{"formula": "AlFe6Si", "sg": "P4/mmm", "case": "Ge substitutional on Si, 1/4 substitution", "xc": "PBEsol", "substitution energy [eV]": 0.66}
{"formula": "Al3Ba3Ga2", "sg": "P63/mmc", "case": "Cu substitutional on Ga, 1/8 substitution", "xc": "PET-OMAD-S (machine-learned potential)", "substitution energy [eV]": 0.98}
{"formula": "FeAl6", "sg": "Cmcm", "case": "Zn substituting for Al (site 2 of 3), 1 in 24", "xc": "BEEF-vdW", "remark": "doubtful: it includes the strain energy of another functional's geometry", "substitution energy [eV]": 0.03}
{"formula": "potassium silver carbonate (KAgCO3)", "sg": "Ibca", "case": "S substitutional on O (4-fold site), 1/12 substitution", "xc": "LDA", "remark": "doubtful: it includes the strain energy of another functional's geometry", "substitution energy [eV]": 2.61}
{"formula": "CGe6Si3", "sg": "I-4m2", "case": "N substitutional on C, 1/5 substitution", "xc": "SevenNet-l3i5 (machine-learned potential)", "substitution energy [eV]": -0.69}
{"formula": "C4Hf2Nb3Ti3", "sg": "P3m1", "case": "P substitutional on C (site 3 of 4), 1/16 substitution", "xc": "r²SCAN+rVV10+SOC", "remark": "doubtful: it includes the strain energy of another functional's geometry", "substitution energy [eV]": 1.17}
{"formula": "digallium pentatelluride (Ga2Te5)", "sg": "I4/m", "case": "S substitutional on Ga, 1/8 substitution", "xc": "PBEsol", "substitution energy [eV]": 2.18}
{"formula": "B3Mo3Ni", "sg": "Cmcm", "case": "Ta substitutional on Mo (15-fold site), 1/18 substitution", "xc": "SevenNet-l3i5 (machine-learned potential)", "substitution energy [eV]": -0.57}
{"formula": "Al8CuTi2W", "sg": "Amm2", "case": "Hg substitutional on Al (next to 6 Al, 2 Cu, 2 Ti and 2 W), 1/24 substitution", "xc": "PBEsol", "substitution energy [eV]": 0.66}
{"formula": "Mg5Ni", "sg": "P-62m", "case": "Sn substitutional on Mg (next to 10 Mg and 2 Ni), 1/30 substitution", "xc": "HSE06", "remark": "doubtful", "substitution energy [eV]": -0.58}
{"formula": "Cl2I2Zr", "sg": "P2/c", "case": "Se substitutional on Cl, 1/12 substitution", "xc": "MACE-MPA-0+D3(BJ) (machine-learned potential)", "substitution energy [eV]": 1.80}
{"formula": "zinc aluminate spinel", "sg": "Fd-3m", "case": "Nb substitutional on Al, 1/8 substitution", "xc": "SevenNet-0 (machine-learned potential)", "substitution energy [eV]": 4.15}
{"formula": "TaMoS3Te", "sg": "Pm", "case": "Cl substituting for S (site 1 of 6), 1 in 12", "xc": "rVV10", "substitution energy [eV]": 0.54}
{"formula": "NiSiV", "sg": "P3m1", "case": "Ge substitutional on Si (next to 4 Ni), 1/12 substitution", "xc": "r2SCAN", "substitution energy [eV]": 0.47}
{"formula": "nevskite (bismuth monoselenide)", "case": "Ta substitutional on Bi (site 1 of 3), 1/18 substitution", "xc": "rVV10", "substitution energy [eV]": 0.82}
{"formula": "GeIn2O7Si", "sg": "Cm", "case": "Sn substitutional on In, 1/6 substitution", "xc": "SevenNet-0 (machine-learned potential)", "substitution energy [eV]": 0.41}
{"formula": "Ti2WAgAl8", "sg": "P4mm", "case": "Cd substituting for Al (next to 8 Al and 4 W), 1 in 16", "xc": "PET-OMat-S (machine-learned potential)", "substitution energy [eV]": 0.84}
{"formula": "TiCu6GeSe8", "sg": "I-4m2", "case": "P substituting for Se (next to 3 Cu and 1 Ti), 1 in 16", "xc": "PET-OMAD-S (machine-learned potential)", "substitution energy [eV]": 1.10}
{"formula": "β-molybdenum digermanide", "sg": "I4/mmm", "case": "Pb substitutional on Mo, 1/9 substitution", "xc": "r²SCAN+rVV10", "substitution energy [eV]": 5.21}
{"formula": "LAO (LaAlO3)", "sg": "Imma", "case": "Ga substitutional on Al, 1/12 substitution", "xc": "HSE06", "substitution energy [eV]": 3.35}
{"formula": "TiPtSe4", "case": "Nb substituting for Ti in a sheet, 1 in 6", "xc": "PBEsol", "substitution energy [eV]": 1.24}
{"formula": "Ir6MnTi5", "sg": "P2/m", "case": "vanadium substitutional on Ti (next to 8 Ir and 4 Ti), 1/10 substitution", "xc": "PBEsol", "remark": "not the ground state", "substitution energy [eV]": 0.93}
{"formula": "Ba2Ge3PdZn4", "sg": "C222", "case": "Ga substitutional on Zn (site 3 of 3), 1/12 substitution", "xc": "r2SCAN", "substitution energy [eV]": -0.18}
{"formula": "La8PSn5", "sg": "I-4", "case": "Pb substitutional on Sn (site 1 of 2), 1/10 substitution", "xc": "PET-OMAD-S (machine-learned potential)", "substitution energy [eV]": 0.37}